Computed values

HfC [Fm-3m], Sn migration by the vacancy mechanism, on Hf's site, paired with a vacancy of Hf
functional: r²SCAN
remark: not checked against measurements; a lower resting form isn't counted
solute–vacancy binding energy (positive = attractive): 1.42 eV

indium gallium oxide (amorphous, 3 In per 1 Ga), O atom (bonded to 2 In and 1 Ga; 3.72 Å from the defect) at interstitial H (charge +1; as a hydroxyl; nearest metals Ga at 2.4 Å, In at 2.6 Å, In at 2.7 Å, In at 2.8 Å and In at 3.1 Å)
functional: r²SCAN
remark: not checked against measurements; a learned potential made the glass; without the cell's charged background, about 0.2 eV higher per unit of positive charge; with the core hole its sign may differ
initial-state ΔBE(O 1s) vs. the O mean in the defect-free film: 0.69 eV
initial-state O 1s core-level binding energy shift relative to the same atom in the defect-free structure: 0.34 eV

AlN(0001) with 75% OH and 25% H2O on the top-layer Al sites, N atom (bonded to 2 C and Hf) of intact adsorbed Hf(NMe2)4, θ = 1.00 nm⁻²
functional: PBEsol ΔSCF on r2SCAN+rVV10 geometries
remark: its lab check passed, but had no case like this; the slab has an unscreened polarization field; the surface is metastable, as it has a lower form; the slab's own field lowers the top's lines by roughly 0.55 eV against the substrate's; at best metastable, as a reacted form is lower
binding energy Eb of the nitrogen 1s level with respect to the vacuum level of the surface without adsorbates (calibrated to one measured line): 402.25 eV
N 1s CLS relative to the substrate component: 0.35 eV

bare (0001)-oriented Ru, band of the C-H stretch of CH3 bonded to C (the higher in wavenumber of 2 such; one mode per cell) at the reacting site after the step AlMe2(OiPr) → AlMe(OiPr)* + Me*, simulation cell of 1.0 nm²
functional: rev-vdW-DF2
remark: not checked against measurements; the product may have lower forms
infrared band strength per cell for out-of-plane polarisation: 14 km/mol

elementary step SiH(CH3)2* + * → SiHCH3* + CH3* on Pt(111)
functional: harmonic transition-state theory on r2SCAN+rVV10//rev-vdW-DF2
remark: the same calculation in rev-vdW-DF2 missed its lab check on barriers; an earlier saddle may be higher; a reactant or product has no intact minimum; further bonds break past the saddle
log₁₀ of the forward rate constant kf (s⁻¹) at 200 °C: 12.4
log₁₀ of the forward rate constant kf (s⁻¹) at 300 °C: 12.2
log₁₀ of the forward rate constant kf (s⁻¹) at 400 °C: 12.1

reaction Mo(acac)3* → Mo(acac)2* + acac* on Mo(110) precovered with 4.6 CH3 per nm², 1.75 nm² cell, acac: acetylacetonate
functional: harmonic transition-state theory on rev-vdW-DF2
remark: this method missed its lab check on clean surfaces' barriers; may be too fast, as any rise to the separated fragments isn't counted
log₁₀ of the forward rate constant kf (s⁻¹) at 200 °C: -2.5
log₁₀ of the forward rate constant kf (s⁻¹) at 300 °C: 0.2
log₁₀ of the forward rate constant kf (s⁻¹) at 400 °C: 2.1

CoSi [No. 198], freestanding 1.32-nm-diameter nanowire oriented along the [111] direction, 98 atoms per unit cell, composition Co49Si49
functional: r²SCAN
remark: magnetic here, unlike the bulk, perhaps spuriously
mean change in bond length after relaxation, relative to the as-cut structure: -0.5 %
maximum wire width measured from nucleus to nucleus: 12.2 Å

gaseous Ti(SiH3)(NMe2)2, name: bis(dimethylamido)(silyl)titanium
functional: ωB97M-V//ωB97X-D3(BJ)
remark: not checked against measurements; a ground state's spin is unsure
adiabatic IP (cation undergoes rearrangement): 5.98 eV

isolated slab with 6 metal-atom layers built from bulk P42/nmc Hf0.5Zr0.5O2 in the (101) orientation, indexed on a 3.6 × 3.6 × 5.2 Å cell, Hf and Zr in alternate planes, with 2 H2O taken up on each face, doped with 1 Sr for Hf and 1 O vacancy per 45 Å² cell, dopants in the outermost cation layer at the face with the higher vacuum level before doping
functional: LDA on r2SCAN+rVV10 geometries
remark: not checked against measurements
dopant formation energy with rock-salt SrO as source and monoclinic HfO2 as sink: -1.312 eV per Sr

near-interfacial nitrogen vacancy in the HfO2/GaN(0001) system, 4.1 Å into the GaN from interface 1 (Ga-face (0001) GaN against HfO2), site bonded to 4 Ga
functional: HSE06
remark: one site in one model; a metastable level; this method missed its lab check
Franck–Condon (vertical) charge transition level, +1 → 0, above the GaN valence band edge: 3.78 eV
E_rel (q: +1 → 0, after the vertical transition): 0.75 eV
Franck–Condon (vertical) charge transition level, 0 → +1, above the GaN valence band edge: 2.18 eV
E_rel (q: 0 → +1, after the vertical transition): 0.86 eV
mass-weighted structural difference between the equilibrium geometries in charge states +1 and 0: 3.8 amu^½ Å

amorphous InGaZnO4 (cooled at 3 K/ps), O atom (bonded to 2 In and 2 Ga; 3.24 Å from the defect) at an O vacancy (charge 0; the missing O was bonded to 1 In, 1 Ga and 1 Zn; nearest metals Ga at 1.6 Å, Zn at 1.6 Å, In at 1.9 Å, Ga at 3.5 Å and Ga at 3.6 Å)
functional: HSE06 on r2SCAN geometries
remark: such values missed their lab check; a learned potential made the glass
nuclear quadrupole coupling constant C_Q of ¹⁷O: -2.15 MHz

TiSi2 [No. 63], lithium diffusion by exchange with a vacancy, substituting for Si, with an Si vacancy partner, cell setting a < c < b
functional: PBEsol on r2SCAN geometries
remark: not checked against measurements; activation energies built on it missed their lab check
Em along [100]: 0.62 eV
upper limit of the migration energy within the (010) plane: 0.64 eV
upper bound on the migration barrier for three-dimensional diffusion: 1.88 eV
highest saddle-point energy for solute jumps, relative to the most stable solute–vacancy pair: 0.23 eV